Task: estimate the HSE06 result for CsKRhF6 [P3m1, No. 156].
Answer: magnetic moment 0.11 μB/atom

Q: What does r2SCAN give for Ag_Pd^{×} in ZrPdAg [P6_3/mmc, No. 194] (36-atom cell)?
A: The density of states within about 0.4 eV of the Fermi level is 0.681 states/eV per atom.

Task: estimate the PBEsol result for CdHg2Zn2S5 [R3m] (remark: without LO-TO splitting).
Answer: highest zone-center phonon 332 cm-1

Q: What does r2SCAN give for Zn substituting for Ge (6-fold site) in Ta10Ge7 [P-31m] (1 in 14)?
A: The lattice constant a is 7.738 Å, the lattice constant c is 5.392 Å, the mean distance from the doped site to its 6 nearest neighbours is 2.527 Å and the change in volume per atom is -0.284 %.

Q: What does r2SCAN give for Va_B^{×} (10-fold site) in Mn5B3 [Fmmm, No. 69] (32-atom cell, Mn-rich)?
A: The formation energy is 1.90 eV.

Q: What does AM05 give for a (10-10) film of La6In2Sb (about 8 Å thick (on the ordered crystal's own axes), with Zn for the outermost In)?
A: The density of states within about 0.2 eV of the Fermi level is 1.578 states/eV per atom.

Q: What does r2SCAN give for Ca2AgAl7 [P4mm, No. 99]?
A: The density of states within about 0.4 eV of the Fermi level is 0.232 states/eV per atom.

Q: What does PBEsol give for Va_Cu^{×} in CuFe2Ge2 [Pmma, No. 51] (30-atom cell) (remark: doubtful)?
A: The density of states within about 0.4 eV of the Fermi level is 0.756 states/eV per atom, the spin polarisation near the Fermi level is -11.61 %, the net spin moment of the cell is 3.018 μB and the largest spin moment on one atom is 1.168 μB.